{"compound": "Hf(OH)₆²⁻ ion in water solution", "system": "singlet with an octahedral ligand arrangement", "method": "B3LYP-D4/C-PCM with 12 explicit outer waters", "remark": "a structure keeps a stray imaginary mode", "mean Hf–O(hydroxo) distance [angstrom]": 2.122, "mean number of solute–H···OH₂ hydrogen bonds to the outer waters": 4.7, "average number of solute–outer water hydrogen bonds with the solute as acceptor": 11}
{"compound": "N(CH₃)₂ adsorbed on the Si-terminated TiSi(210) surface (b < c < a)", "method": "r2SCAN+rVV10//rev-vdW-DF2", "remark": "the same calculation in rev-vdW-DF2 missed its lab check", "E_f [CH₄(g)/NH₃(g)/H₂(g) reference] [eV]": 1.27}
{"compound": "gaseous NbO⁻", "system": "anion of: niobium monoxide", "method": "ωB97M-V//ωB97X-D3(BJ)", "lowest-energy spin multiplicity": 3}
{"compound": "cubic BAs", "space_group": "F4̄3m", "system": "substitutional Cr impurity at the B site (CrB), chemical potentials referenced to the elemental phases", "method": "DFT-HSE06", "remark": "a hybrid suits this metal reservoir poorly; not checked against measurements", "formation energy with the Fermi level at midgap [eV]": 3.01, "favoured charge state with the Fermi energy at the middle of the band gap [e]": 0.00, "formation energy (charge +1, Fermi level at VBM) [eV]": 2.60, "formation energy (charge 0, Fermi level at VBM) [eV]": 3.01, "formation energy (charge -1, Fermi level at VBM) [eV]": 4.32}
{"compound": "gaseous SnMeF3", "system": "name: trifluoro(methyl)tin", "method": "ωB97X-D3(BJ)", "R_Sn–C [angstrom]": 2.095, "distance from the tin centre to a ligand fluorine atom [angstrom]": 1.900, "angle between the Sn–C and Sn–F bonds [°]": 114, "F-Sn-F bond angle [°]": 104}
{"compound": "amorphous In-Zn oxide (In:Zn = 1:5)", "system": "Zn atom (with a share of the trapped electrons; neighbours O at 1.97, 1.98 and 2.00 Å; nearest metal In at 2.80 Å; 4.17 Å from the defect) at interstitial H (charge -1; as a hydroxyl; nearest metals Zn at 2.4 Å, Zn at 2.4 Å, Zn at 2.6 Å, Zn at 2.8 Å and Zn at 2.9 Å)", "method": "LAK on r2SCAN geometries", "remark": "such values missed their lab check; a learned potential made the glass; it may ionize in a larger cell; metals trap two of the electrons, and in HSE06 such forms are almost never as stable as charge +1; includes a lasting rearrangement of the glass", "⁶⁷Zn quadrupolar coupling constant C_Q [MHz]": 16.3, "asymmetry parameter η of the electric field gradient tensor": 0.63}
{"compound": "rutile SnO₂", "system": "Al interstitial (Alᵢ)", "method": "HSE06 + a hydrogenic model with r2SCAN's band mass", "remark": "a lower state may be missing; the host's gap may be too narrow; this method missed its lab check", "(+3/+2) charge transition level above the VBM [eV]": 2.64, "(+3/+2) charge transition level below the CBM [eV]": 0.22, "(+2/+1) charge transition level above the VBM [eV]": 2.76, "(+2/+1) charge transition level below the CBM [eV]": 0.10, "(+1/0) charge transition level above the VBM [eV]": 2.84, "(+1/0) charge transition level below the CBM [eV]": 0.03}
{"compound": "anatase TiO₂", "space_group": "I4₁/amd", "system": "substitutional Co impurity at the Ti site (CoTi), lowest-energy configuration for each charge state", "method": "DFT-HSE06", "remark": "the supercell may bias an open shell's anisotropy; not checked against measurements", "minimum principal component of the elastic dipole tensor, charge state -2, Fermi level at the valence band maximum (positive for expansion) [eV]": 2.4, "elastic dipole P_mid (intermediate eigenvalue, positive for outward expansion of the crystal), charge -2, EF = VBM [eV]": 10.4, "most positive principal value of the elastic dipole tensor for charge state -2, Fermi level pinned at the VBM (positive for an expansive defect) [eV]": 10.4}
{"compound": "aqueous-phase B–F hydrolysis of [B(OH)₃–F]⁻ with H₃O⁺ acting as the acid", "system": "3 additional explicit water molecules, 1 M etchant, dissociative pathway", "method": "PBE0-D3(BJ)/SMD//B3LYP-D4", "remark": "this method missed its lab check", "Gibbs free energy of association of the separated reactants into the reactant complex at 25 °C [kJ mol⁻¹]": -17.6, "Gibbs energy of the first transition state relative to the separated reactants (B-F breaks and H transfer, 25 °C) [kJ/mol]": 23.5, "G_INT − ΣG(isolated reactants) at 25 °C for the bond-broken intermediate with the vacated site unoccupied [kJ mol⁻¹]": -19.8, "G(TS2) − G(separated reactants) for the B–O bond-forming and H-transfer step at 25 °C [kJ mol⁻¹]": 16.5, "ΔG of the product complex vs. separated reactants (25 °C) [kJ mol⁻¹]": 6.2}
{"compound": "m-HfO₂", "system": "pair made of a vacancy on the O sublattice and a vacancy on the O sublattice (VO–VO), charge -1, spin 1/2, on the O site with 4 Hf at a mean 2.20 Å and the O site with 4 Hf at a mean 2.20 Å, about Ci symmetry, nucleus: Hf with 5 O at 2.05 to 2.25 Å, with the most spin, mean of 2 alike", "method": "PBEsol on HSE06 geometries", "remark": "hardly checked against measurements for such a metal; the orbital term is left out, and may be large; the isotropic part lacks core polarization", "isotropic hyperfine coupling constant of ¹⁷⁷Hf [MHz]": 12.6, "¹⁷⁷Hf dipolar HFC A_dip (A∥ = A_iso + 2A_dip) [MHz]": -6.17}
{"compound": "the gas-phase dissociative electron attachment e⁻ + Cr(OH) → Cr⁻ + OH", "method": "B2GP-PLYP-D3(BJ)//ωB97X-D3(BJ)", "remark": "not checked against measurements", "minimum energy thermochemically required for the reaction at 0 K [eV]": 3.08}
{"compound": "bond scission of adsorbed CHCHCHCHC that gives CHCCHCHC* and H* on ruthenium (101̄1)", "method": "r2SCAN+rVV10//rev-vdW-DF2", "remark": "the same calculation in rev-vdW-DF2 missed its lab check; the saddle is mainly another motion than the bond's breaking", "barrier height from the adsorbed reactant to the transition state [eV]": 0.81}
{"compound": "surface reaction CH₂CCCHCHCH_ads → CH₂CCCHCHC_ads + H_ads on IrAl(110), Al/Ir termination", "method": "harmonic transition-state theory on rev-vdW-DF2", "remark": "this method missed its lab check on barriers", "log₁₀ of the forward rate constant kf (s⁻¹) at 200 °C": 5.1, "log₁₀ of the forward rate constant kf (s⁻¹) at 300 °C": 6.5, "log₁₀ of the forward rate constant kf (s⁻¹) at 400 °C": 7.5, "common logarithm of the rate constant of the back reaction in s⁻¹ per site, at 300 °C and unit coverages": 5.5}
{"compound": "Zn₂SnO₄", "space_group": "P4₁22", "system": "substitutional Bi impurity at the Sn site (BiSn)", "method": "r2SCAN with HSE06 band edges", "remark": "spin-orbit coupling matters here, and is left out; the host's gap may be too narrow; this method missed its lab check", "(+1/0) charge transition level above the VBM [eV]": 2.28, "(+1/0) charge transition level below the CBM [eV]": 0.99, "(0/-1) charge transition level above the VBM [eV]": 2.55, "(0/-1) charge transition level below the CBM [eV]": 0.72}
{"compound": "N occupying the oxygen site in amorphous 1:3:2 In-Ga-Zn oxide", "system": "O position, pre-defect bond distances (Å): 1.85 (Ga), 2.06 (In), 2.12 (In), 2.47 (Zn), EC − EF = 0, ref. ½N₂ and ½O₂", "method": "DFT-HSE06", "remark": "a learned potential made the glass; not checked against measurements, and a related check on crystals missed; one site in one model", "formation energy in charge state +1 [eV]": 6.36, "formation energy in charge state -1 [eV]": 3.62}
{"compound": "the reaction Mo(NH2)(OH)* → Mo(H2O)(NH)* on Mo/N-terminated β-Mo2N(001)", "method": "harmonic transition-state theory on optB88-vdW//rev-vdW-DF2", "remark": "the same calculation in rev-vdW-DF2 missed its lab check on barriers", "300 °C reverse rate constant, log10(k/s⁻¹)": 8.4}